Calculated properties

At the HSE06 level, the (100) surface of ZrHfO4 (I-4m2) (4.0 Å film) shows a theoretical energy gap of 6.13 eV.
At the PBEsol level, a Mo substitutional on Ti in TaTiSi<sub>4</sub> (#22) (1 of 6 replaced) shows a DOS within ~0.4 eV of E<sub>F</sub> of 0.321 states/eV per atom.
At the PBEsol level, W<sub>2</sub>TiCN<sub>2</sub>(11-20) surface (#187) (8.6-Å-thick slab) shows an E<sub>vac</sub> − E<sub>F</sub> of 4.47 eV.
According to PBE, a Sb substitutional on P (site 4 of 5) in ordered In<sub>0.6</sub>Al<sub>0.4</sub>P (#8) (1 of 15 replaced) has a cell parameter a of 7.119 Å, a lattice constant b of 4.111 Å, a unit-cell edge length c of 17.01 Å, an average distance from the impurity site to the 4 nearest atoms of 2.706 Å and a volume change per atom of 2.315 %.